Q: What does binary-encounter-Bethe (BEB) theory on G0W0 levels//ωB97X-D3(BJ) give for gaseous GeMeCl3 (name: trichloro(methyl)germane) (remark: not checked against measurements)?
A: The Maxwellian electron-impact ionization rate coefficient at Te = 2 eV is 2.5e-16 m³/s, the Maxwellian electron-impact ionization rate coefficient at Te = 3 eV is 2.6e-15 m³/s, the Maxwellian electron-impact ionization rate coefficient at Te = 5 eV is 2e-14 m³/s and the Maxwellian electron-impact ionization rate coefficient at Te = 10 eV is 1.1e-13 m³/s.

Q: What does HISS + transition-state theory with a kT/h prefactor give for a dangling-bond center P2O≡In• near the interface between Al₂O₃ and an In-terminated InP(001) substrate (0.4 Å into the InP from interface 2, the lower cation-terminated (001) face of InP against Al2O3, total charge 0, reaction: In-H → H in one of that atom's back bonds) (remark: one path at one site in one model; the bonds that change differ from those named; not checked against measurements)?
A: The log10 of the forward rate constant (s⁻¹) from the ZPE-corrected barrier at 125 °C is -3.2 and the log10 of the forward rate constant (s⁻¹) from the ZPE-corrected barrier at 400 °C is 3.6.

Task: estimate the PW6B95-D3(BJ)//ωB97X-D3(BJ) result for the gas-phase reaction SiH₂I₂ + CH₃CH₂OH → SiH₂IOCH₂CH₃ + HI (remark: the same calculation in ωB97M-V missed its lab check on activation energies).
Answer: 298 K activation enthalpy for the singlet channel measured from the separated-reactant asymptote 18.8 kJ mol⁻¹

Q: What does r²SCAN give for an extra Ni atom in fluorosilicate glass (SiOF) with 7% F (charge 0, mean over cells' lowest sites) (remark: the glass is a bond-switching model)?
A: The Bader charge on the Ni atom is 0.15 e and the total spin magnetic moment is 0.0 μ_B.

Q: What does LDA on r2SCAN+rVV10 geometries give for an M-phase (P21/c) ZrO₂ (001) film with 6 layers of metal ions and vacuum on both sides ((2×1) slab cell, clean, 2 N-for-O substitution and 1 V_O per 54 Å² surface unit cell, dopants in the subsurface cation layer (second from the surface)) (remark: the same calculation in r2SCAN+rVV10 missed its lab check; includes a move of the O vacancy to the surface; the doped film is only metastable with the dopants in the middle)?
A: The segregation energy E_seg relative to the slab center (negative = favorable) is -0.248 eV per N.

Task: estimate the r²SCAN result for an O atom (neighbours Zn at 1.94 Å (which has 3 O), Zn at 2.01 Å (4 O), Zn at 2.01 Å (5 O), Zn at 2.04 Å (4 O); 3.33 Å from the defect) at interstitial H (charge -1; as H on metal; nearest metals Zn at 1.7 Å, Zn at 1.7 Å, Zn at 2.6 Å, In at 2.6 Å and In at 3.3 Å) in amorphous indium zinc oxide with an atomic In:Zn ratio of 1:5 (remark: such values missed their lab check; a learned potential made the glass; usually not the lowest form at this charge).
Answer: ¹⁷O QCC (C_Q) 2.61 MHz and electric-field-gradient (EFG) asymmetry η 0.52

Q: What does r2SCAN on r2SCAN+rVV10 geometries give for an F atom (bonded to Ti) of intact adsorbed TiF4 on pristine α-Al₂O₃(0001) (areal coverage of 0.73 per square nanometer) (remark: partly dissociated, with a bond stretched by over 18%)?
A: The ground-state Bader charge of F is -0.55 e.

Task: estimate the HSE result for Mg on Al's site next to O on N's site in wurtzite AlN (space group P63mc) (charge +1, spin 1/2, about Cs symmetry, nucleus: Al with 4 N at 1.87 to 1.91 Å, 1.91 Å from the atom with the most spin) (remark: the isotropic part lacks core polarization).
Answer: smallest-magnitude principal component of A(²⁷Al) -23.5 MHz, intermediate-magnitude principal component of A(²⁷Al) -27.5 MHz and ²⁷Al principal hyperfine constant Aii (largest in magnitude) -28.5 MHz

Q: What does PBEsol on HSE06 geometries give for the complex formed by substitutional Nb on the Hf site and a N interstitial in monoclinic hafnium(IV) oxide (charge -1, spin 1/2, about C1 symmetry, nucleus: Hf with 7 O at 2.02 to 2.28 Å, 3.28 Å from the atom with the most spin) (remark: hardly checked against measurements for such a metal; this charge is never the stable one; the isotropic part lacks core polarization)?
A: The ¹⁷⁷Hf Fermi contact hyperfine interaction is 6.61 MHz and the ¹⁷⁷Hf dipolar HFC A_dip (A∥ = A_iso + 2A_dip) is 0.25 MHz.

Task: estimate the r2SCAN+rVV10//rev-vdW-DF2 result for CH₂OH* on Ru(101̄5) at an EtCp precoverage of 1.8 nm⁻² (slab cell with a surface area of 1.69 nm²) (remark: the same calculation in rev-vdW-DF2 missed its lab check on clean surfaces; the clean surface's cell may differ in width).
Answer: adsorption energy relative to that on the clean surface (positive = destabilized) 0.36 eV

Task: estimate the harmonic transition-state theory on r2SCAN+rVV10//rev-vdW-DF2 result for CH₃CHCH₂* → CH₂CHCH₂* + H* on Ir(211) precovered with 7.3 CO/nm² (slab cell with a surface area of 1.09 nm²) (remark: the same calculation in rev-vdW-DF2 missed its lab check on clean surfaces' barriers; the layer rearranges into a higher form than its reference, and a lower one may exist; the layer rearranges into a lower form than its reference; the layer has a lower arrangement that the search missed; the barrier may be too high, as the path starts above the reactants' lowest state).
Answer: log10 of the reverse reaction rate per site in s⁻¹ at unit coverages and 300 °C 6.5

Task: estimate the HSE result for P on Si's site next to Sn on Si's site in alpha-quartz SiO2 (space group P3221) (charge 0, spin 1/2, about C1 symmetry, nucleus: O with 2 Si at 1.61 to 1.62 Å, 3.33 Å from the atom with the most spin).
Answer: isotropic hyperfine parameter a for ¹⁷O -17.8 MHz, anisotropic part b of the ¹⁷O hyperfine interaction (A∥ = a_iso + 2b) -1.94 MHz, electric quadrupole interaction constant eQV_zz/h of O-17 -5.44 MHz, EFG asymmetry (Vxx − Vyy)/Vzz 0.25, Voronoi atomic spin population ρ 0.035 electrons and Ns↑ − Ns↓ in the atom's PAW sphere 0.002 electrons